[rev-vdW-DF2] W2Mo2SeTe7 in P3m1, -1% biaxial strain in the (0001) plane: a-axis length = 3.482 Å, c-axis lattice parameter = 28.12 Å, mass density = 8.616 g/cm3, nearest-neighbor distance averaged over all atoms = 2.704 Å, distance from tungsten to the closest atom in its first coordination shell = 2.574 Å, longest W bond length in the first coordination shell = 2.741 Å
[rVV10] tetragonal ordered Sn₀.₆₂₅Ge₀.₃₇₅O in P4mm, No. 99, P4mm order with 17% unlike pairs: calculated bandgap = 0.5 eV
[PBE] PdS2 in Pa-3, on the lattice of PdSe2: nearest-neighbor distance averaged over all atoms = 2.270 Å, mean bond length between the S site and its 4 nearest neighbours = 2.522 Å
[LDA] trigonal NbW₃S₂Se₆ in P3m1, No. 156: DOS near E_F (about ±0.4 eV) = 0.236 states/eV per atom
[PBE] MnP-type VS: DOS near E_F (about ±0.4 eV) = 0.886 states/eV per atom
[LDA] κ-Fe₃AlC: magnetization M = 0.7 μB/atom
[PBEsol] monoclinic Ti₄W₃IrSi₈ (titanium tungsten iridium silicide) in Pm, No. 6, +2% uniaxial strain along [010]: longest Ir bond length in the first coordination shell = 2.616 Å, mean lateral strain ε_lat = -0.678 %
[revPBE+D3(BJ)] rhombohedral Na₃SbS₃ in R3c, No. 161: calculated bandgap = 2.5 eV
[HSE03] monoclinic MnPS₃ in C2/m, No. 12, +1% biaxial strain in the (001) plane: magnetization M = 0.0 μB/atom
[PBEsol+SOC] ordered AlSe₀.₅S₀.₅, 2D form: ionization potential (IP) = 6.0 eV
[PBE] orthorhombic Ti₃Mo₅N₈ (titanium molybdenum nitride) in Pmm2, No. 25, +3% uniaxial strain along [001], other dimensions held: DOS near E_F (about ±0.4 eV) = 0.351 states/eV per atom, strain energy E_s = 14.40 meV atom⁻¹, applied uniaxial stress (σ > 0 for tension) = 15.28 GPa
[r2SCAN] monoclinic ordered CsAl₀.₅Ga₀.₅S₂ in C2, No. 5, +2.4% biaxial strain in the (001) plane, other dimensions held (remark: doubtful): reciprocal of the direction-averaged inverse hole effective mass = 2.589 m0
[r2SCAN] orthorhombic Ag-Cu-Al compound AgCuAl in Imm2, No. 44, +2% uniaxial strain along [001]: DOS near E_F (about ±0.2 eV) = 0.222 states/eV per atom, average electron speed at the Fermi level = 11.45 10⁵ m/s
[GFN1-xTB (tight binding)] orthorhombic ordered Zr₀.₂₅Ti₀.₇₅N in Cmmm, No. 65, +3% uniaxial strain along [100]: V/N = 10 A^3/atom
[PBE] trigonal Ga₂Al₂N₃As in P3m1, No. 156, +2.4% shear strain between [0001] and [1-100] (remark: doubtful: the average over energy may be far from the value at the Fermi level itself, and can even change the other way): DOS near E_F (about ±0.2 eV) = 0.112 states/eV per atom
[GFN1-xTB (tight binding)] Al4PAs2Sb in Pmm2 (remark: without LO-TO splitting): highest Γ-point phonon frequency = 413 cm^-1